Computed values

With CCSD(T)//PBE0-D3(BJ), we obtain for the gas-phase reaction Al(CH3O)Cl2 → AlHCl2 + HCHO (remark: not checked against measurements) a reaction enthalpy ΔrH at T = 298 K of 212.1 kJ/mol.

Calculations on the gas-phase reaction Si(CH3)3(OCH(CH2N(CH3)2)(CH3)) → CH3CHCHN(CH3)CH3 + Si(CH3)3(OH) with PBE0-D3(BJ) (remark: not checked against measurements) yield a reaction enthalpy ΔrH at T = 298 K of 39.1 kJ/mol and an entropy change of the reaction at 298 K and 1 bar of 203 J/(mol K).

With CCSD(T)//PBE0-D3(BJ), we obtain for the gas-phase reaction GeEt2 → GeHEt + C2H4 (remark: not checked against measurements) a reaction enthalpy ΔHr at T = 298 K of 114.9 kJ/mol.

Calculations on the gas-phase reaction WO2(OiPr)2 → WO2H(OiPr) + Me2CO with ωB97M-V//PBE0-D3(BJ) (remark: not checked against measurements) yield a reaction enthalpy ΔHr at T = 298 K of 163.7 kJ/mol, a reaction Gibbs free energy at 298 K and 1 bar of 106 kJ/mol, a reaction Gibbs free energy at 500 K and 1 bar of 66 kJ/mol and a reaction Gibbs free energy at 700 K and 1 bar of 26 kJ/mol.

With PW6B95-D3(BJ)//ωB97X-D3(BJ), we obtain for the gas-phase silylation NbBr5 + SiH4 → Nb(SiH3)Br4 + HBr (remark: not checked against measurements) an enthalpy change of the reaction at 298 K of 89.4 kJ/mol.

With PBE0-D3(BJ), we obtain for the gas-phase reaction Li(hfac) + H2O → Li(OH) + Hhfac (hfac: hexafluoroacetylacetonato) (remark: not checked against measurements) a reaction enthalpy ΔHr at T = 298 K of 182.8 kJ/mol and a ΔrS(298 K, 1 bar) of 14 J/(mol K).

With r²SCAN-D4//PBE0-D3(BJ), we obtain for the gas-phase reaction GeMe3(iPr) → GeHMe3 + propene (remark: not checked against measurements) a reaction enthalpy ΔHr at T = 298 K of 104.0 kJ/mol.

With CCSD(T)//PBE0-D3(BJ), we obtain for the gas-phase reaction Al(EtCp)Cl2 → Al(EtCp)Cl + Cl (remark: not checked against measurements) a reaction enthalpy ΔrH at T = 298 K of 469.9 kJ/mol.